DFT results

Compound	Symmetry	Theory	Remark	Result
MgAg2F8	P2_1/c	DFT-r2SCAN	-	electron density of states mass 5.5 m_e; effective density of conduction states at 300 K 3.2e+20 per cm³; distance to the next conduction band 0.00 eV; hole mass 3.7 m_e; hole density of states mass 14 m_e; effective density of valence states at 300 K 1.3e+21 per cm³
Li2SrNbF8	I-4	r²SCAN shifted to the HSE06 gap	-	onset of direct absorption at 1 per μm 4.18 eV; calculated onset above band gap 0.93 eV; onset of direct absorption at 10 per μm 8.95 eV; direct absorption at 589 nm 0.00 per μm; efficiency of an ideal solar cell 0.5 μm thick by direct absorption 0.3 %
AcTeI	Pmmn	DFT-HSE06	-	calculated band gap 2.82 eV
CuHfGe	Pnma	DFT-r2SCAN	-	elastic constant (C11) 248 GPa; elastic constant (C12) 118 GPa; elastic constant (C13) 87.3 GPa; elastic constant (C22) 240 GPa; elastic constant (C23) 127 GPa; elastic constant (C33) 231 GPa
Sr2NiSbO6	I4/m	r²SCAN+U	-	sizes of spin moments (with spin-orbit coupling, Ni) 1.15 μB; net spin moment (with spin-orbit coupling) 1.00 μB per formula unit
La3Y2In3	Immm	DFT-r2SCAN	-	reflectance (450 nm) 54 %; reflectance (550 nm) 61 %; reflectance (633 nm) 59 %; reflectance (650 nm) 59 %
Zn3Fr2I8	Cm	r²SCAN+rVV10	-	mean Bader basin volume (Fr) 46.7 Å³; mean Bader basin volume (Zn) 15.5 Å³; mean Bader basin volume (I) 48.7 Å³
Sr2Au4GeSb3	P-4m2	r²SCAN+rVV10	-	mean Bader basin volume (Sr) 20.0 Å³; mean Bader basin volume (Au) 26.1 Å³; mean Bader basin volume (Ge) 21.4 Å³; mean Bader basin volume (Sb) 26.0 Å³
K3PdH5	P4/mbm	r²SCAN shifted to the HSE06 gap	-	refractive index at 589 nm (across c) 1.80; refractive index at 589 nm (along c) 1.83
NbTaSe3	P2_1/m	DFT-r2SCAN	-	states at Fermi level with spin-orbit coupling 0.32 per eV per atom
Ce2PbRb3S6	C2/m	r²SCAN+rVV10	-	density 4.46 g/cm³
In2Ni3Mg2	R-3m	DFT-r2SCAN	-	reflectance (450 nm) 38 %; reflectance (550 nm) 45 %; reflectance (633 nm) 60 %; reflectance (650 nm) 62 %
KCsTe5	Cm	r²SCAN+rVV10	-	bulk over shear modulus 2.04; longitudinal sound speed 2.43 km/s; transverse sound speed 1.33 km/s; mean sound speed 1.48 km/s; Debye temperature 129 K; minimum lattice thermal conductivity 0.24 W/(m K)
Ru5Nb6Ta	Cmmm	DFT-r2SCAN	-	volume 16.1 Å³/atom
AuPdRhV	P4mm	DFT-r2SCAN	-	field gradient Vzz (Pd) 2.74 ×10²¹ V/m²; field gradient's asymmetry (Pd) 0.00; quadrupole coupling size (Pd) 43.6 MHz; highest NQR line (Pd) 13.1 MHz
Ni2Ba5	C2/c	DFT-r2SCAN	-	mean Bader basin volume (Ba) 41.3 Å³; mean Bader basin volume (Ni) 40.5 Å³
Hf4V2Ga3C3	C2/c	DFT-r2SCAN	-	resistivity times mean free path along worst axis 49.2 ×10⁻¹⁶ Ω m²
Y2GeSb	Cmcm	r²SCAN+rVV10	-	unscreened plasma energy of free electrons 2.60 eV; least unscreened plasma energy over polarisations 1.79 eV; lowest plasmon 15.20 eV; sunlight absorbed by an opaque piece 55 %; daylight through a 10 nm film 31 %; width of hyperbolic range 0.00 eV
C16H14FeN6S4	P-1	r²SCAN+rVV10	-	mean Bader basin volume (Fe) 9.9 Å³; mean Bader basin volume (C) 10.6 Å³; mean Bader basin volume (N) 16.5 Å³; mean Bader basin volume (H) 5.5 Å³; mean Bader basin volume (S) 30.8 Å³
Al2InGe2	P-3m1	DFT-r2SCAN	-	colour CIELAB (L*) 83; colour CIELAB (a*) -1; colour CIELAB (b*) 0.00; colour CIELAB (C*) 1
BaMgO2	Cmcm	DFT-r2SCAN	-	gap slope with pressure 7.2 meV/GPa; calculated gap slope with log volume -0.68 eV; calculated least direct gap slope with log volume 0.29 eV; hydrostatic bulk modulus 94.1 GPa
Mn9Ta2Zr	R-3m	DFT-r2SCAN	-	net moment 0.00 μB/atom
ScSbO4	Cmmm	DFT-r2SCAN	-	quadrupole coupling size (Sb) 161 MHz; highest NQR line (Sb) 43.0 MHz
NbFeIr	Imma	DFT-r2SCAN	metallic, and in good metals electrons carry most of the heat	bulk over shear modulus 2.12; longitudinal sound speed 5.52 km/s; transverse sound speed 2.97 km/s; mean sound speed 3.32 km/s; Debye temperature 402 K; minimum lattice thermal conductivity 1.1 W/(m K)